| compound | system | theory | remark | result |
|---|---|---|---|---|
| gas-phase reaction ZrEt(NMe2)3 → ZrH(NMe2)3 + C2H4 | - | ωB97M(2)//PBE0-D3(BJ) | not checked against measurements | one-step enthalpic barrier at 298 K 137.9 kJ/mol |
| gas-phase abstraction Ir(EtCp)(cod) + OH → Ir(cyclo[C(CHCH3)CHCHCHCH])(cod) + H2O | cod: 1,5-cyclooctadiene | PBE0-D3(BJ)//ωB97X-D3(BJ) | the same calculation in ωB97M-V missed its lab check on activation energies | enthalpy of the doublet transition state relative to the separated reactants at 298 K -32.1 kJ/mol |
| ligand redistribution MoCl$_{5}$(g) + SiH$_{2}$Cl$_{2}$(g) → MoHCl$_{4}$(g) + SiHCl$_{3}$(g) | - | r2SCAN-D4//ωB97X-D3(BJ) (ωB97X-V for some structures) | not checked against measurements | enthalpy of the doublet transition state relative to the separated reactants at 298 K 41.6 kJ/mol |
| gas-phase reaction NbEt5 + NH3 → NbEt4(NH2) + C2H6 | - | CCSD(T)//PBE0-D3(BJ) | not checked against measurements; the barrier from the reactants' complex may be much higher | one-step activation enthalpy at 298 K relative to the separated reactants 51.9 kJ/mol |
| the gas-phase reaction TaCl4(NHEt) → TaHCl4 + HN=CHMe | - | CCSD(T)//PBE0-D3(BJ) | not checked against measurements; the saddle lies below the separated products | one-step enthalpic barrier at 298 K 159.3 kJ/mol |
| the gas-phase ligand exchange AlCl3 + SiH2I2 → AlCl2I + SiH2ClI | - | r2SCAN-D4//ωB97X-D3(BJ) | not checked against measurements | activation enthalpy ΔH‡ at 298 K for the singlet pathway from isolated reactants 32.1 kJ/mol |
| the gas-phase reaction Al(N(CH3)2)2(MeCp) → Al(cyclo[C(CH2)CHCHCHCH])(N(CH3)2) + HN(CH3)2 | - | ωB97M-V//PBE0-D3(BJ) | this method missed its lab check on main-group barriers; the saddle lies below the separated products | enthalpy barrier at 298 K for one step 143.5 kJ/mol |
| gas-phase reaction AlI3 + HF → AlFI2 + HI | - | PBE0-D3(BJ) | not checked against measurements; the saddle lies below the separated products; the reactants first form a complex; the barrier from the reactants' complex may be much higher | one-step activation enthalpy at 298 K relative to the separated reactants -31.4 kJ/mol; Eyring activation entropy of one step at 298 K and 1 bar, with separated reactants as reference -134 J/(mol K) |
| gas-phase reaction Al(CH3)2Br → Al(CH2)Br + CH4 | - | optB88-vdW//PBE0-D3(BJ) | the same calculation in ωB97M-V missed its lab check on main-group barriers | enthalpy barrier at 298 K for one step 307.2 kJ/mol |
| gas-phase reaction ZrCl3(NHiPr) → ZrCl3(NH2) + propene | - | r2SCAN-D4//PBE0-D3(BJ) | not checked against measurements | one-step enthalpic barrier at 298 K 261.6 kJ/mol |
| the gas-phase reaction SiH3(NC4H8) → SiH2 + pyrrolidine | NC4H8: pyrrolidino | PBE0-D3(BJ) | not checked against measurements; the saddle lies below the separated products | one-step enthalpic barrier at 298 K 260.4 kJ/mol; Δ‡S (one step, 298 K, 1 bar) 1 J/(mol K) |
| gas-phase reaction MoOF4 + Si(OH)3(Si(OH)3) → MoO(Si(OH)3)F3 + SiF(OH)3 | second reactant: a molecular model of an oxygen vacancy, which is an Si-Si bond; surface modeled: silica | PW6B95-D3(BJ)//ωB97X-D3(BJ) (ωB97X-V for some structures) | not checked against measurements; another of the model's groups binds in the highest saddle, which may lie too low | activation enthalpy ΔH‡ at 298 K for the singlet pathway from isolated reactants 48.1 kJ/mol |
| gas-phase reaction CH3CH2OH + cyclo[OSiH2OSiH2] → CH3CH2OSiH2OSiH2OH | second reactant: a molecular model of a siloxane ring of two Si; surface modeled: silica | PBE0-D3(BJ)//ωB97X-D3(BJ) | not checked against measurements | activation enthalpy ΔH‡ at 298 K for the singlet pathway from isolated reactants 15.8 kJ/mol |
| gas-phase reaction SiH3(tBu) → SiH2 + isobutane | - | ωB97M-V//PBE0-D3(BJ) | this method missed its lab check | one-step enthalpic barrier at 298 K 290.0 kJ/mol; Gibbs free energy of activation at 298 K and 1 bar (one step) 286 kJ/mol; Gibbs free energy of activation at 500 K and 1 bar (one step) 284 kJ/mol; Gibbs free energy of activation at 700 K and 1 bar (one step) 282 kJ/mol |
| gas-phase reaction AlMe2Cl + HF → AlMe2F + HCl | - | CCSD(T)//PBE0-D3(BJ) | not checked against measurements; the saddle lies below the separated products; the reactants first form a complex; the barrier from the reactants' complex may be much higher | one-step activation enthalpy at 298 K relative to the separated reactants -33.4 kJ/mol |
| gas-phase formation of Ir(SiH$_{3}$)(CO)$_{4}$ and H$_{2}$ from IrH(CO)$_{4}$ and SiH$_{4}$ by silylation | - | ωB97M-V//ωB97X-D3(BJ) | not checked against measurements | activation enthalpy ΔH‡ at 298 K for the singlet pathway from isolated reactants 241.7 kJ/mol |
| gas-phase reaction RhF3 + SiH4 → RhHF2 + SiH3F | - | PBE0-D3(BJ)//ωB97M-V | not checked against measurements; the reactants first form a complex; oxidative addition wasn't searched | one-step activation enthalpy at 298 K relative to the separated reactants -58.8 kJ/mol |
| gas-phase reaction Si(OEt)4 → Si(OH)(OEt)3 + C2H4 | - | PBE0-D3(BJ) | not checked against measurements | one-step enthalpic barrier at 298 K 257.9 kJ/mol; Δ‡S (one step, 298 K, 1 bar) 18 J/(mol K) |
| the gas-phase ligand exchange TiF4 + SiH3N(CH3)2 → Ti(N(CH3)2)F3 + SiH3F | - | CCSD(T)//ωB97X-D3(BJ) | not checked against measurements; its basis overbinds saddles with such heavy atoms, so the barrier is probably too low | activation enthalpy ΔH‡ at 298 K for the singlet pathway from isolated reactants -12.0 kJ/mol |
| gas-phase reaction Ru(MeCp)(dmpd) + H2 → Ru(dmpd)H + MeCpH | dmpd: 2,4-dimethylpentadienyl | PBE0-D3(BJ) | not checked against measurements; the saddle lies below the separated products; oxidative addition wasn't searched | one-step activation enthalpy at 298 K relative to the separated reactants 177.4 kJ/mol; Eyring activation entropy of one step at 298 K and 1 bar, with separated reactants as reference -119 J/(mol K) |
| gas-phase reaction Ru(chd)(CO)2 + B(OH)(OSiH3)2 → RuH(OB(OSiH3)2)(chd)(CO)2 | second reactant: a molecular model of boron's hydroxyl; surface modeled: silica; chd: 1,3-cyclohexadiene | PBE0-D3(BJ)//ωB97X-D3(BJ) | not checked against measurements | activation enthalpy ΔH‡ at 298 K for the singlet pathway from isolated reactants 79.4 kJ/mol |
| gas-phase reaction SiH3Cl → SiHCl + H2 | - | ωB97M(2)//PBE0-D3(BJ) | the same calculation in ωB97M-V missed its lab check | one-step enthalpic barrier at 298 K 272.2 kJ/mol |
| gas-phase abstraction Cu(acac)2 + OH → Cu(CH3C(O)CHC(CH2)O)(acac) + H2O | acac: acetylacetonate | PW6B95-D3(BJ)//ωB97X-D3(BJ) | the same calculation in ωB97M-V missed its lab check on activation energies | ΔH‡(298 K) relative to separated reactants on the triplet surface -16.0 kJ/mol |
| gas-phase reaction Si(CH3)3(OCH3) + SiH3NHSiH3 → Si(CH3)3(N(SiH3)2) + CH3OH | second reactant: a molecular model of an imide bridge; surface modeled: silicon nitride | ωB97M-V//ωB97X-D3(BJ) | not checked against measurements | activation enthalpy ΔH‡ at 298 K for the singlet pathway from isolated reactants 154.9 kJ/mol |
| gas-phase reaction SiH3Cl + NH3 → SiH2Cl(NH2) + H2 | - | PBE0-D3(BJ) | not checked against measurements; the barrier from the reactants' complex may be much higher | one-step activation enthalpy at 298 K relative to the separated reactants 121.3 kJ/mol; Eyring activation entropy of one step at 298 K and 1 bar, with separated reactants as reference -140 J/(mol K) |
| the gas-phase reaction Hf(CH3O)3Cp + C6H5OH → Hf(OC6H5)(CH3O)2Cp + CH3OH | second reactant: a molecular model of a phenolic hydroxyl; surface modeled: an oxidised carbon mask, or a resist | r2SCAN-D4//ωB97X-D3(BJ) | not checked against measurements; the saddle lies below the separated products | activation enthalpy ΔH‡ at 298 K for the singlet pathway from isolated reactants -26.9 kJ/mol |
| the gas-phase reaction AlMe2(nPr) → AlHMe2 + propene | - | CCSD(T)//PBE0-D3(BJ) | the same calculation in ωB97M-V missed its lab check | one-step enthalpic barrier at 298 K 119.5 kJ/mol |
| gas-phase ligand exchange Zn(CH3)2 + Zn(C2H5)2 → Zn(C2H5)(CH3) + Zn(C2H5)(CH3) | - | PBE0-D3(BJ)//ωB97X-D3(BJ) | not checked against measurements | activation enthalpy ΔH‡ at 298 K for the singlet pathway from isolated reactants 9.9 kJ/mol |
| the gas-phase reaction Al(acac)3 + HF → AlF(acac)2 + Hacac | acac: acetylacetonato | ωB97M(2)//PBE0-D3(BJ) | not checked against measurements; the barrier from the reactants' complex may be much higher | one-step activation enthalpy at 298 K relative to the separated reactants 113.0 kJ/mol |
| the gas-phase reaction ZnH(SH) → Zn + H2S | - | ωB97M(2)//PBE0-D3(BJ) | not checked against measurements | one-step enthalpic barrier at 298 K 288.5 kJ/mol |
| gas-phase reaction As(NMe2)3 + HF → AsF(NMe2)2 + HNMe2 | - | ωB97M(2)//PBE0-D3(BJ) | not checked against measurements; the reactants first form a complex; the barrier from the reactants' complex may be much higher | one-step activation enthalpy at 298 K relative to the separated reactants 2.6 kJ/mol |
| gas-phase reaction BH2(NEtMe) → BH2(NHMe) + C2H4 | - | r2SCAN-D4//PBE0-D3(BJ) | not checked against measurements | one-step enthalpic barrier at 298 K 340.3 kJ/mol |